Computed values

a-AlF3, ligand transfer F* + AlH(CH3)2 → H* + AlF(CH3)2, which hands H to a top Al atom (originally bonded to 5 F), lateral cell area of 1.39 nm² | ωB97M-V//r²SCAN+rVV10 (remark: r2SCAN+rVV10 missed its lab check on barriers; a higher saddle may lie on the way; one site of one small amorphous model; the barrier may be largely the molecule's release from another site) | ΔE‡ relative to the adsorbed state 0.87 eV | TS energy relative to separated reactants -1.03 eV | reverse barrier from the adsorbed products 0.41 eV